Simulation summary

Calculations on NH₃ adsorbed on the clean AlN(10-10) surface (coverage 1.08 per nm², intact) with HSE06-D3//r²SCAN+rVV10 (remark: not checked against measurements) yield an adsorption energy (negative if bound) of -1.95 eV. Calculations on N on O's site in monoclinic ZrO2 (P21/c) (charge +2, spin 1/2, on the O site with 3 Zr at a mean 2.09 Å, about C1 symmetry, nucleus: Zr with 7 O at 2.07 to 2.30 Å, 3.13 Å from the atom with the most spin) with DD-PBE0 on HSE06 geometries (remark: the isotropic part is numerically unsure by about 3 MHz; the isotropic part lacks core polarization) yield an isotropic ⁹¹Zr hyperfine coupling a of -13.4 MHz. Calculations on the gas-phase ligand exchange Rh(hfac)(CO)2 + AlH3 → RhH(CO)2 + AlH2(hfac) (hfac: hexafluoroacetylacetonate) with ωB97X-D3(BJ) yield a Rh-H distance (new bond in the first product) of 1.52 Å, a Rh-H Mayer bond order (new bond in the first product) of 0.92, a Hirshfeld charge on the Rh in the first product of 0.08 e, a Al-O distance (new bond in the second product) of 1.87 Å, a Al-O Mayer bond order (new bond in the second product) of 1.28 and a Hirshfeld charge on the Al in the second product of 0.45 e. With ωB97M-V//ωB97X-D3(BJ), we obtain for the entrance-channel complex of the gas-phase Mo(CO)₅ + SiH₂Cl₂ → MoH(SiHCl₂)(CO)₅ oxidative addition (singlet) (remark: not checked against measurements) an enthalpy at 298 K relative to the separated reactants of -60.3 kJ/mol.